the (110) scheelite-type potassium perrhenate surface (O-terminated, with O beneath) was studied in DFT (r2SCAN), where its filled surface states above valence top equals 0.27 eV and its tensile surface stress averaged over directions equals 0.2 N/m. the (010) orthorhombic CsZn2HP2O8 surface (Cmce) (terminated by half a plane of CsH, with O beneath) was studied in DFT (r2SCAN), where its filled surface states above valence top equals 0.27 eV and its tensile surface stress averaged over directions equals 0.4 N/m. The (110) surface of Rb2TeO3 (C2/m) (ending in O over Te, Rb and O) was studied in DFT (r2SCAN), where its filled surface states above valence top equals 0.30 eV and its tensile surface stress averaged over directions equals 0.0 N/m. Within r2SCAN+U, the (01-15) rhombohedral Ba2CoB6O12 surface (R-3) (O-terminated, with O and O beneath) is found to have a filled surface states above valence top of 0.41 eV, an empty surface states below conduction bottom of 0.12 eV and a tensile surface stress averaged over directions of 0.6 N/m. Within DFT (r2SCAN), the (010) α-terbium disilicate surface (terminated by O (out of 3 O), with O, 2 O (out of 3 O) and Si beneath) (remark: 4f levels left out) is found to have a filled surface states above valence top of 0.37 eV, an empty surface states below conduction bottom of 0.42 eV and a tensile surface stress averaged over directions of 1.7 N/m. the (101) tetragonal MgGa2SiN4 surface (I-42m) (terminated by half a plane of Mg, with N beneath) was studied in DFT (r2SCAN), where its filled surface states above valence top equals 0.82 eV, its empty surface states below conduction bottom equals 0.89 eV and its tensile surface stress averaged over directions equals 1.2 N/m. the (100) cubic manganese gallate surface (Fd-3m) (terminated by half a plane of Mn, with 2 O beneath) was studied in r2SCAN+U, where its filled surface states above valence top equals 0.15 eV and its tensile surface stress averaged over directions equals 1.8 N/m. the (100) orthorhombic NaCaAsO4 surface (Pnma) (Ca-terminated, with 2 O beneath) was studied in DFT (r2SCAN), where its filled surface states above valence top equals 0.58 eV, its empty surface states below conduction bottom equals 0.18 eV and its tensile surface stress averaged over directions equals -0.4 N/m. Within r2SCAN+U, the (101) surface of MnNbF6 (P-1) (ending in F over 2 F) is found to have a filled surface states above valence top of 0.26 eV and a tensile surface stress averaged over directions of 0.2 N/m. the (001) tetragonal Al2GeSe surface (I-42d) (terminated by half a plane of Al, with GeSe beneath) was studied in DFT (r2SCAN), where its filled surface states above valence top equals 0.25 eV, its empty surface states below conduction bottom equals 0.34 eV and its tensile surface stress averaged over directions equals -0.2 N/m. Within DFT (r2SCAN), the (20-1) monoclinic NaCu2(SeO4)2(OH)2 surface (C2/m) (O-terminated, with O, Se and H beneath) is found to have a filled surface states above valence top of 0.14 eV and a tensile surface stress averaged over directions of 0.4 N/m. the (010) orthorhombic MgGaF5 surface (C2221) (terminated by half a plane of F, with Ga beneath) was studied in DFT (r2SCAN), where its filled surface states above valence top equals 1.50 eV and its tensile surface stress averaged over directions equals 0.0 N/m. Within DFT (r2SCAN), the (103) surface of LiErO2 (I41/amd) (ending in Li over O and O) (remark: 4f levels left out) is found to have a filled surface states above valence top of 0.26 eV, an empty surface states below conduction bottom of 1.16 eV and a tensile surface stress averaged over directions of 0.4 N/m. the (10-10) trigonal LaInTeO6 surface (P-31c) (terminated by In (out of InTeO2), with 2 O, TeO2 (out of InTeO2) and 2 O beneath) was studied in DFT (r2SCAN), where its filled surface states above valence top equals 0.27 eV, its empty surface states below conduction bottom equals 0.54 eV and its tensile surface stress averaged over directions equals 0.4 N/m. The (110) surface of La2Si2O7 (C2/m) (ending in 2 O over La) was studied in DFT (r2SCAN), where its filled surface states above valence top equals 0.35 eV, its empty surface states below conduction bottom equals 0.30 eV and its tensile surface stress averaged over directions equals 2.0 N/m. Within r2SCAN+rVV10, the (010) orthorhombic ordered Sb2Se1.5S1.5 surface (Pmc21) (S-terminated, with Sb, S, Se and Sb beneath) is found to have a filled surface states above valence top of 0.12 eV and a tensile surface stress averaged over directions of 0.5 N/m. the (201) tetragonal vanadyl molybdate surface (P4/n) (O-terminated, with O (out of VO2), VO (out of VO2) and O beneath) was studied in r2SCAN+rVV10, where its filled surface states above valence top equals 0.26 eV and its tensile surface stress averaged over directions equals 0.7 N/m. The (100) surface of SnV4O12 (C2) (ending in 2 O (out of 3 O) over O, O, V, V, O (out of 3 O) and O) was studied in DFT (r2SCAN), where its filled surface states above valence top equals 0.83 eV and its tensile surface stress averaged over directions equals 0.3 N/m. The (10-11) surface of La2CoFeO6 (R-3) (ending in half a plane of Co over O) was studied in r2SCAN+U, where its filled surface states above valence top equals 0.20 eV, its empty surface states below conduction bottom equals 1.18 eV and its tensile surface stress averaged over directions equals -1.0 N/m. Within r2SCAN+rVV10, the (101) tetragonal Cs4TlSbCl12 surface (I41/amd) (terminated by half a plane of Cs2Cl2, with TlCl4 beneath) is found to have a filled surface states above valence top of 0.50 eV and a tensile surface stress averaged over directions of 0.1 N/m. the (100) tetragonal lutetium pyrogermanate surface (P41212) (O-terminated, with O, O and LuGeO beneath) was studied in DFT (r2SCAN), where its filled surface states above valence top equals 2.62 eV and its tensile surface stress averaged over directions equals 0.5 N/m. the (101) tetragonal Ba3Fe2O6 surface (I4/mmm) (FeO-terminated, with O beneath) was studied in r2SCAN+U, where its filled surface states above valence top equals 0.20 eV and its tensile surface stress averaged over directions equals 1.9 N/m. Within DFT (r2SCAN), the (100) surface of Cs2Ca3(SO4)4 (P21/c) (ending in O over SO2) is found to have a filled surface states above valence top of 0.63 eV, an empty surface states below conduction bottom of 0.23 eV and a tensile surface stress averaged over directions of 0.7 N/m. the (100) orthorhombic yttrium molybdate surface (Pba2) (terminated by O (out of 4 O), with O, half a plane of Y2Mo2O2, 3 O (out of 4 O) and O beneath) was studied in DFT (r2SCAN), where its filled surface states above valence top equals 0.53 eV and its tensile surface stress averaged over directions equals 0.0 N/m.